the reaction SiBr2I2* → SiBrI2* + Br* on Si-terminated Mo3Si(110)
functional: harmonic transition-state theory on optB88-vdW//rev-vdW-DF2
remark: the same calculation in rev-vdW-DF2 missed its lab check on barriers; no saddle, and the path may rise further
base-10 logarithm of the forward reaction rate constant in s⁻¹ at 200 °C: 10.4
base-10 logarithm of the forward reaction rate constant in s⁻¹ at 300 °C: 10.8
base-10 logarithm of the forward reaction rate constant in s⁻¹ at 400 °C: 11.1
common logarithm of the rate constant of the back reaction in s⁻¹ per site, at 300 °C and unit coverages: 6.4
reactive sticking coefficient at 300 °C (log10): 0.0

the reaction Ru(cyclo[C(C(CH3)2)CHCHC(CH3)CHCH])(chd)* → Ru(chd)* + cyclo[C(C(CH3)2)CHCHC(CH3)CHCH]* on Ru(10-11), chd: 1,3-cyclohexadiene
functional: harmonic transition-state theory on optB88-vdW//rev-vdW-DF2
remark: the same calculation in rev-vdW-DF2 missed its lab check on barriers; close to its periodic image, so may depend on the cell's size
base-10 logarithm of the forward reaction rate constant in s⁻¹ at 200 °C: 7.7
base-10 logarithm of the forward reaction rate constant in s⁻¹ at 300 °C: 8.8
base-10 logarithm of the forward reaction rate constant in s⁻¹ at 400 °C: 9.5
common logarithm of the rate constant of the back reaction in s⁻¹ per site, at 300 °C and unit coverages: -0.6